monoclinic ordered Mn2Ga0.5Al2.5 [C2/m], (100) surface plane, 5.9 Å slab by r2SCAN → density of states within about 0.2 eV of the Fermi level 0.456 states/eV per atom, spin polarisation near the Fermi level -9.05 %, largest spin moment on one atom 4.072 μB
tetragonal Ir5ZnAl4 [P4/mmm] by PET-OMat-S (machine-learned potential) → elastic constant C44 121.5 GPa, Poisson's ratio (Hill average) 0.274, longitudinal speed of sound in a polycrystal 5.259 km/s, transverse speed of sound in a polycrystal 2.933 km/s, elastic Debye temperature 405.9 K
trigonal ordered Cd0.625Hg0.375S [P3m1], substitutional Te impurity at the S site (Te(S)) (site 3 of 8), substitution level 1/24 by PBEsol → substitution energy 0.4 eV
L10 NiPt, substitutional Ru impurity at the Pt site (Ru(Pt)), substitution level 1/16 by r2SCAN → lattice constant a 2.707 Å, lattice constant c 3.580 Å, mean distance from the doped site to its 12 nearest neighbours 2.630 Å, change in volume per atom 0.009 %
SrLa2SnO6 [R3], Ce substituting for La (site 2 of 2), 1 in 8 by RS-DDH (remark: doubtful) → computed widest gap near the Fermi level 3.378 eV
InAl3N4 [P21], neutral In-on-Al antisite (site 1 of 3), 32-atom cell by HSE06 → computed widest gap near the Fermi level 3.721 eV, computed gap between filled and empty levels 3.721 eV
monoclinic Ir8Rh2Co [C2/m], (001) surface plane, 11.6 Å slab by r2SCAN → density of states within about 0.2 eV of the Fermi level 1.125 states/eV per atom, spin polarisation near the Fermi level -7.44 %, largest spin moment on one atom 2.055 μB
tetragonal Cs2OsCl5Br [I4mm], (100) surface plane, 7.3 Å slab by r2SCAN → largest spin moment on one atom 1.335 μB
Mg4IrZn [I4/mcm], Cu substituting for Ir, 1 in 8 by HSE06 → substitution energy 1.4 eV
monoclinic WIr3Co2 [C2/m] by HSE06 (remark: doubtful: it includes the strain energy of another functional's geometry) → formation energy -0.1 eV per atom
MgIn2GeN4 [I-42m], Al substituting for Mg, 1 in 5 by PBEsol (remark: doubtful) → substitution energy -0.1 eV
monoclinic Cu2CdSnS3Se [Cm], substitutional Sb impurity at the Sn site (Sb(Sn)), substitution level 1/4 by HSE06 → substitution energy 1.7 eV
tetragonal SrNbO3 [I4/mcm], neutral H interstitial (H(i)), 30-atom simulation cell by HSE06 → density of states within about 0.4 eV of the Fermi level 0.199 states/eV per atom
CsO [Cmce], (110) surface, 8.0 Å film by HSE12s → computed band gap 2.0 eV
NdZnAsO [P4/nmm], (100) surface, 4.0 Å film by r2SCAN → ionization energy 4.3 eV
In3Al2N3P2 [Cm], (010) surface, 7.2 Å film by r²SCAN+rVV10 → surface energy 1.1 J/m²
trigonal TiPt2Se3Te3 [P3m1], substitutional I impurity at the Te site (I(Te)) (site 1 of 3), substitution level 1/12 by BEEF-vdW → density of states within about 0.4 eV of the Fermi level 0.489 states/eV per atom, spin polarisation near the Fermi level 28.85 %, net spin moment of the cell 1.546 μB
rhombohedral SrAu6Ge [R-3m], (11-20) surface plane, 6.9 Å slab by PBEsol → work function 4.6 eV
trigonal CsRhSe2 [P-3m1], (11-20) surface plane, 7.7 Å slab by vdW-DF2 → electron affinity 3.2 eV
Zr2TiSe6, neutral Se vacancy in a sheet, 36-atom cell, from the pure elements by HSE06 (remark: doubtful: it includes the strain energy of another functional's geometry) → formation energy 2.7 eV
tetragonal Hf4NiAl [I422], substitutional Ge impurity at the Al site (Ge(Al)), substitution level 1/4 by r2SCAN → substitution energy -1.3 eV
Au3Ag4, (001) film, about 12 Å thick by HSE06 → computed band gap 0.0 eV
monoclinic CdInGaO4 [Cm], substitutional N impurity at the O site (N(O)) (next to 2 Cd, 1 Ga and 1 In), substitution level 1/16 by HSE06 (remark: doubtful: it includes the strain energy of another functional's geometry) → substitution energy 4.7 eV
cubic ZrPd2In [Fm-3m], (110) surface plane, 6.9 Å slab by PBEsol → work function 4.0 eV
rhombohedral LaScAu4In2 [R-3m], substitutional Cd impurity at the Au site (Cd(Au)) (14-fold site), substitution level 1/16 by mBEEF (remark: doubtful: it includes the strain energy of another functional's geometry) → substitution energy 0.7 eV
tetragonal Sr5Au2O8 [I4/mmm] by r2SCAN → computed band gap 1.7 eV
orthorhombic HfAs [Cmcm] by HSE12s → computed band gap 0.0 eV
monoclinic In2GeSiO7 [Cm] by r2SCAN → computed widest gap near the Fermi level 3.194 eV, computed gap between filled and empty levels 3.194 eV
tetragonal ordered Zr0.25Ti0.75NH [I4mm] by r2SCAN → volume 10 Å³ per atom
CaPbCu2As2F2 [Imma] by PET-MAD-S 1.6 (machine-learned potential) → volume 17 Å³ per atom
cubic BaNiSn [P213], (110) surface plane, 9.7 Å slab by PET-OMat-S (machine-learned potential) → surface energy 0.5 J/m²
monoclinic Ga4AlN3P2 [C2], (100) surface plane, 11.5 Å slab by vdW-DF3-opt2 → ionization energy 5.6 eV